When PbCdSe2 in #166 is calculated with revPBE, the Debye temperature from elastic constants is 190.2 K.
We ran DFT-PBE on TaNbO5 in #11 (+1.6% biaxial strain in (001), no Poisson relaxation) and found that its direction-averaged hole mass m_h (harmonic mean) is 2.430 m0, its strain energy E_s is 6.949 meV/atom and its half-trace of the in-plane stress tensor (compression negative) is 4.995 GPa.
We ran PET-OMAD-S (machine-learned potential) on a 2D form of SnPt4Se10 (strained +3% along both in-plane axes) and found that its strain energy E_s is 15.94 meV/atom and its mean in-plane 2D stress (positive = tensile) is 2.040 N/m.
We ran DFT (LDA) on ZrMoSe2Te2 in #6 (in the unit cell of TiMoSe2Te2) and found that its electronic density of states near the Fermi level (within about 0.4 eV) is 0.630 states/eV per atom.
When WSiO4 in #216 is calculated with PET-OMat-S (machine-learned potential), the lowest optical-branch frequency at the BZ center (negative for an imaginary mode) is -92.08 cm^-1.
When γ-MgH2 (initial space group Pca2_1) is calculated with DFT-PBEsol, the ΔE (vs. Pbcn phase) is 0.000 meV/atom.
We ran DFT-PBEsol on ZnMn2Se4 in #227 and found that its magnetic moment is 1.12 Bohr magnetons per atom.
We ran PBE+D3(BJ) on ordered HfS0.25Se1.5Te0.25 in #6 and found that its length of lattice vector a is 6.425 Å, its cell length b is 3.715 Å, its c-axis length is 12.32 Å, its density ρ is 7.606 g/cm^3, its mean nearest-neighbour distance is 2.645 Å and its conventional unit-cell parameter β is 90.00 deg.